Al2BP2As (100) surface in I-4m2, 3.6 Å thick film by DFT (r2SCAN) => average nearest-neighbor distance 2.102 Å, distance between the top and bottom atomic planes of the slab 5.901 Å, separation of the closest pair of atoms 1.868 Å
In2GaP2As in Cm by DFT (r2SCAN) => cell length a 13.65 Å, cell parameter along the b axis 4.102 Å, unit-cell edge length c 5.834 Å
CuAlSnSe4 in Imma, Ni_Cu defect, 1/4 substitution by DFT (r2SCAN) (remark: doubtful: the moment doesn't fit the electron count, so bands are partly filled on this k-mesh) => net spin magnetic moment per cell 1.207 μ_B, largest on-site spin moment 1.043 μ_B
Cr2TeO6, (001)-oriented film, approximately 9 Å thick, with Se on the outermost O sites by DFT (PBEsol) => net magnetic moment μ 0.59 μB/atom
inverse perovskite Ti3InN, Ca_In defect, 1/8 substitution by DFT (r2SCAN) (remark: doubtful: the moment doesn't fit the electron count, so bands are partly filled on this k-mesh) => net spin magnetic moment per cell 1.511 μ_B, largest on-site spin moment 0.306 μ_B
Ga3Al3AsSb5 in Pm, Sb_Al^0 defect (next to 1 As and 3 Sb), supercell size: 24 atoms, reference: pure elements by hybrid DFT (HSE06) (remark: doubtful: it includes the strain energy of another functional's geometry) => ΔE_f 2.60 eV
K2NaScF6 in I4/m, (100) surface, 11.9 Å film by DFT (PBEsol) => E_surf 0.58 J m⁻²
AgCd2GaS4 (100) surface in I-42m, 5.7 Å thick film by HSE12 => calculated minimum vertical band gap 2.884 eV; vs observed: bulk AgCd2GaS4 (orthorhombic, Pmn21): optical gap = 2.15 eV (300 K)
Zr3Ru2Si4 (010) surface in C2/m, 6.0 Å thick film by DFT (r2SCAN) => average nearest-neighbor distance 2.481 Å, distance between the top and bottom atomic planes of the slab 4.194 Å, separation of the closest pair of atoms 2.270 Å
strontium calcium orthosilicate (SrCaSiO4) in P2_1/m by M06-SX => calculated maximum bandgap in the neighbourhood of the Fermi energy 6.782 eV, calculated energy separation between the highest filled and lowest empty states 6.782 eV
GaAl3As3Sb in P3m1, V_As^0 defect (next to 3 Al and 1 Ga), supercell of 32 atoms by DD-RSH-CAM (remark: doubtful) => calculated maximum bandgap in the neighbourhood of the Fermi energy 0.262 eV, calculated energy separation between the highest filled and lowest empty states 0.000 eV, net spin magnetic moment per cell 0.500 μ_B, largest on-site spin moment 0.044 μ_B
ZrBrCl, 2D sheet by DFT (r2SCAN) => electron affinity (EA) 4.00 eV
Sb4As2SeS2 in C2/m by SevenNet-l3i5 (machine-learned potential) (remark: doubtful: it relaxed to a cell whose proportions differ from the given one's by over 8%) => ΔH_f -0.11 eV/atom
CoNiSi in Pnma by DFT (r2SCAN) => average volume per atom 10.5 A^3/atom
ReCr2O6 in P42/mnm, (001) surface, 9.0 Å film by DFT (r2SCAN) => largest on-site spin moment 2.558 μ_B
CdHg7S4Se4 in Pm, V_Hg^0 defect (site 3 of 7), supercell size: 32 atoms, reference: pure elements by hybrid DFT (HSE06) (remark: doubtful: it includes the strain energy of another functional's geometry) => ΔE_f 3.09 eV
caesium ozonide (CsO3) in P2_1/c, (001) face, 7.7 Å thick film by SOGGA => calculated minimum vertical band gap 0.700 eV
Ti5Sn3 in P63/mcm, Ge substituting for Sn, 1 in 12 by DFT (r2SCAN) => cell length a 8.007 Å, unit-cell edge length c 5.411 Å, mean distance between the dopant and its 11 nearest neighbours 2.825 Å, per-atom volume change ΔV/V_0 -1.242 %
Nb2RhS6, neutral S vacancy (site 1 of 3) in a sheet, 45-atom cell by hybrid DFT (HSE06) (remark: doubtful) => WF 6.01 eV
cubic Laves phase NbCo2 by DFT (r2SCAN) => calculated E_g 0.00 eV; vs observed: band gap = 0 eV (MgCu2 type, a metal, no gap)
VSiTe in P4/nmm by rVV10 => ΔH_f -0.23 eV/atom
Mg2Au in Pnma, neutral Mg vacancy (site 2 of 2), 24-atom cell by DFT (PBEsol) => electronic density of states near the Fermi level (within about 0.4 eV) 0.348 states/eV per atom
B6P5As in Cm, V_P^0 defect (site 4 of 5), supercell of 24 atoms by hybrid DFT (HSE06) (remark: doubtful: the cell, or its vacuum, may be too small for this result) => calculated maximum bandgap in the neighbourhood of the Fermi energy 1.584 eV, calculated energy separation between the highest filled and lowest empty states 1.584 eV
Mg4IrNiIn2 in P-6m2 by hybrid DFT (HSE06) => ΔH_f -0.28 eV/atom